At the transition-state theory on rev-vdW-DF2//r²SCAN+rVV10 (no better than guessing on published processes) level, the initial uptake of HfI4 with no inhibitor on bare Cu(111) vs. the (0001) face of β-Si3N4 with 6.0 OH and 6.0 NH per nm² (at 10 Pa precursor) (remark: this method missed its lab check on sticking probabilities; first steps on ideal surfaces, not a film's selectivity; the slab has a lower form; this approach missed its lab check on selectivity; uptake on Cu(111) may be too high; uptake on hydroxylated Si3N4 may be too low) shows an orders of magnitude in uptake-rate ratio, Cu(111) over hydroxylated Si3N4, at 150 °C of 7.2, an orders of magnitude in uptake-rate ratio, Cu(111) over hydroxylated Si3N4, at 250 °C of 6.8 and an orders of magnitude in uptake-rate ratio, Cu(111) over hydroxylated Si3N4, at 350 °C of 5.5.